Calculated properties

rev-vdW-DF2 gives AlVC$_2$(11$\bar{2}$0) [P3m1] (5.1 Å film) a work function φ of 4.3 eV.
SevenNet-l3i5 (machine-learned potential) predicts that Fe$_3$C$_2$ [I4/mmm] (remark: doubtful: it relaxed to a cell whose proportions differ from the given one's by over 8%) has an elastic tensor component C$_{44}$ of 3.59 GPa.
BLYP predicts that a neutral Si vacancy (V$_{\mathrm{Si}}$) in beta-silicon nitride [P6$_3$/m] (28-atom cell) has a net μ$_{spin}$ per cell of 4 μB and a max. atomic spin moment m$_s$ of 0.627 μB.
r²SCAN gives a N-on-C substitution (N$_{\mathrm{C}}$) (site 2 of 2) in Zr$_3$Ta$_3$Al$_2$C$_4$ [P$\bar{3}$m1] (8.33% N) a cell parameter a of 3.207 Å, a c-axis length of 19.40 Å, an average distance from the impurity site to the 6 nearest atoms of 2.258 Å and a ΔV$_{atom}$/V$_{atom}$ of -0.467 %.
PET-OMat-S (machine-learned potential) gives NiAuAg6In4 [Cm] a Voigt–Reuss–Hill shear modulus of 17.90 GPa, a VRH Young's modulus of 49.90 GPa, a maximum phonon frequency at Γ (simulation cell) of 160.2 1/cm, an enthalpy of mixing ΔH$_{mix}$ from the Pm end members NiAg$_3$In$_2$ and AuAg$_3$In$_2$ of -0.860 meV per atom, a Poisson's ratio (Voigt–Reuss–Hill average) of 0.394 and a longitudinal wave velocity of the polycrystalline aggregate of 3.188 km/s.
GGA-PBEsol gives SrPbZrTiO$_6$ [I$\bar{4}$] (remark: doubtful) a hole effective mass (harmonic mean over directions) of 1.248 mₑ.
PBE+D3 predicts that a freestanding sheet of diindium tritelluride [R$\bar{3}$m] (2 layers) has a work function φ of 5.2 eV.
GGA-PBE gives a thin film exposing the (110) face of indium(III) phosphide (about 13 Å thick) a cell parameter a of 4.205 Å, a lattice constant b of 5.947 Å, a mean nearest-neighbour distance of 2.556 Å and an out-of-plane distance between the outermost atoms of 11.02 Å.
GGA-PBEsol gives the (010) surface of W2GeSi3 [Cmmm] (11.9 Å film) a mean nearest-neighbour distance of 2.567 Å, an extent of the slab's atomic coordinates along the surface normal of 11.12 Å and a separation of the closest pair of atoms of 2.456 Å.
GGA-PBEsol predicts that ordered In$_{0.8}$Al$_{0.2}$P$_{0.4}$As$_{0.6}$ [C2] has a cell parameter a of 13.18 Å, a lattice constant b of 5.910 Å, a c-axis length of 9.330 Å, a D$_{calc}$ of 4.984 g/cm³, a mean nearest-neighbour distance of 2.489 Å and an angle between the a and c axes of the conventional cell of 134.8 °.
GGA-PBE predicts that Zn substituting for Fe in LuFe2 [Fd-3m] (1 in 16) (remark: doubtful: it includes the strain energy of another functional's geometry) has a ΔE$_{sub}$ of -0.1 eV.
EAM (force field) gives WCu$_5$ [P6$_3$22] a volume per atom of 13 Å³ per atom.
LDA predicts that the neutral Cu interstitial (Cu$_{\mathrm{i}}$) in ordered Ge$_{0.3}$Si$_{0.7}$ [R3m] (30-atom cell, Si-rich) (remark: doubtful: it includes the strain energy of another functional's geometry) has a defect formation energy of 1.4 eV.
PET-OMat-S (machine-learned potential) gives a Fe-on-Al substitution (Fe$_{\mathrm{Al}}$) (next to 4 Al and 10 Li) in Li$_5$Al$_4$ [P$\bar{3}$m1] (1 in 16) a ΔE$_{sub}$ of 1.0 eV.
GGA-PBE gives lithium arsenide(11$\bar{2}$0) [P6/mmm] (6.8 Å film) a conduction band minimum below the vacuum level of 3.3 eV.
GGA-PBE gives LiBaPdH$_3$ [P6$_3$/mmc] an average electronic part of the relative permittivity of 6.673 and a zero-frequency electronic refractive index (directional average) of 2.583.